Simulation summary

According to the study of adsorption in BEEF-vdW (on RPBE's structures), La$_{2}$Te(001) surface [No. 139] has a Bayesian error estimate σ for the adsorption energy of hydrogen (BEEF-vdW) of 0.17 eV, a Bayesian error estimate σ for the adsorption energy of sulfur (BEEF-vdW) of 0.24 eV and a BEEF-vdW error estimate for the adsorption energy of hydrogen relative to that of sulfur of 0.15 eV.